Computed values

r2SCAN+rVV10 gives a neutral Te atom on P's site in H-covered InP(001), 2×2 reconstructed (one hydrogen bonded to each dimer, in-plane cell area 1.39 nm²) (remark: this method missed its lab check; includes a rearrangement of the surface) a segregation energy from the ninth atomic layer to the top atomic layer (a covered site) (negative if favourable) of -0.14 eV. rev-vdW-DF2//r2SCAN+rVV10 gives a neutral As atom on P's site in H-covered InP(001), 2×2 reconstructed (one hydrogen bonded to each dimer, in-plane cell area 1.39 nm²) (remark: r2SCAN+rVV10 missed its lab check) a segregation energy from the ninth atomic layer to the top atomic layer (a covered site) (negative if favourable) of 0.20 eV, a segregation energy from the ninth atomic layer to the top atomic layer (a threefold site next to one anion) (negative if favourable) of -0.21 eV, a segregation energy from the ninth atomic layer to the third atomic layer (negative if favourable) of -0.14 eV, a segregation energy from the ninth atomic layer to the fifth atomic layer (negative if favourable) of -0.02 eV and a segregation energy from the ninth atomic layer to the seventh atomic layer (negative if favourable) of -0.03 eV. HSE06-D3(BJ)//r2SCAN+rVV10 predicts that a neutral N atom on P's site in H-covered InP(001), 2×2 reconstructed (one hydrogen bonded to each dimer, in-plane cell area 1.39 nm²) (remark: r2SCAN+rVV10 missed its lab check) has a segregation energy from the ninth atomic layer to the top atomic layer (a covered site) (negative if favourable) of -0.74 eV, a segregation energy from the ninth atomic layer to the top atomic layer (a threefold site next to one anion) (negative if favourable) of -0.38 eV, a segregation energy from the ninth atomic layer to the third atomic layer (negative if favourable) of -0.57 eV, a segregation energy from the ninth atomic layer to the fifth atomic layer (negative if favourable) of -0.03 eV and a segregation energy from the ninth atomic layer to the seventh atomic layer (negative if favourable) of -0.16 eV.